{"compound": "4H-silicon carbide", "system": "chlorine–gallium defect pair (Cl_C–Ga_Si), 4H polytype, charge 0, Cs symmetry", "method": "HSE06 at r2SCAN's lattice", "mean Cl–Si distance over 2 neighbors of the defect Cl atom in a 96-site cell with one k-point [Å]": 2.226}